{"formula": "Zn3SeTe2", "sg": "P3m1", "xc": "DFT (PBEsol)", "cell volume per atom [Å^3/atom]": 26.0}
{"formula": "Al2PAs", "sg": "R3m", "xc": "DFT (PBE)", "ΔH_f [eV atom⁻¹]": -0.55}
{"formula": "PbZnSeTe", "sg": "R3m, rhombohedral", "xc": "DFT (PBEsol)", "lowest zone-center optical phonon frequency (negative if imaginary) [cm^-1]": 13.56}
{"formula": "BaSrRhO4", "sg": "I4mm", "xc": "DFT (PBE)", "ΔH_f [eV atom⁻¹]": -1.93}
{"formula": "SbIn", "sg": "Pm3̄m, cubic", "case": "on the lattice of RhIn", "xc": "DFT (PBE)", "average distance from each atom to its closest neighbor [Å]": 2.804, "mean Sb-site bond distance (CN = 8) [Å]": 2.804}
{"formula": "NbReS₂Se₂", "sg": "Cm, monoclinic", "xc": "DFT-LDA", "remark": "doubtful", "CBM effective mass [m_e]": 0.58}
{"formula": "SnGeSe₂", "sg": "Pmn2₁, orthorhombic", "xc": "rVV10", "cell volume per atom [Å^3/atom]": 26.9}
{"formula": "Sn₄C₃Ge", "sg": "P4̄3m, cubic", "xc": "SevenNet-0 (machine-learned potential)", "ΔH_f [eV atom⁻¹]": 0.79}
{"formula": "zinc-blende InP", "sg": "F-43m", "case": "+1% biaxial strain in the (001) plane", "xc": "DFT (PBE)", "lowest zone-center optical phonon frequency (negative if imaginary) [cm^-1]": 278.4}
{"formula": "AgInSTe", "sg": "I212121", "case": "-2.25% uniaxial strain along [010]", "xc": "HSE06@PBE", "calculated direct gap E_g,dir [eV]": 0.963}
{"formula": "MoSSe", "sg": "P6̄m2, hexagonal", "case": "+1.6% biaxial strain in the (0001) plane", "xc": "PBE+D3(BJ)", "remark": "doubtful", "ε_s": 14.3}
{"formula": "NbWS₄", "sg": "P6̄m2, hexagonal", "xc": "vdW-DF-C09", "cell volume per atom [Å^3/atom]": 18.0}